First-principles data

We ran r2SCAN on HSE06 geometries on Mg on Al's site next to Mg on Al's site in α-Al2O3 [R-3c] (charge +1, spin 3/2, about C1 symmetry, nucleus: O with 4 Al at 1.87 to 2.03 Å, 3.84 Å from the atom with the most spin) (remark: the ground state is unsure) and found that its quadrupole coupling eQVzz/h of ¹⁷O is 1.19 MHz and its net spin on the atom (in its Voronoi cell) is 0.095 electrons.
We ran PBEsol on HSE06 geometries on F on O's site next to Si on Hf's site in monoclinic HfO2 [P21/c] (charge 0, spin 1/2, on the O site with 3 Hf at a mean 2.08 Å, about C1 symmetry, nucleus: O with 1 Si at 1.72 Å and 2 Hf at 2.12 to 2.13 Å, 1.72 Å from the atom with the most spin) (remark: the sign means little, as η is near 1) and found that its quadrupole coupling eQVzz/h of ¹⁷O is -2.32 MHz.
We ran r2SCAN on HSE06 geometries on Co substituting for Zr in monoclinic ZrO<sub>2</sub> (charge +1, spin 2, about C1 symmetry, nucleus: O with 1 Co at 1.92 Å and 2 Zr at 2.08 to 2.09 Å, 1.92 Å from the atom with the most spin) (remark: a lower, rearranged state exists; the ground state is unsure) and found that its quadrupole coupling eQVzz/h of ¹⁷O is -6.29 MHz and its net spin on the atom (in its Voronoi cell) is -0.062 electrons.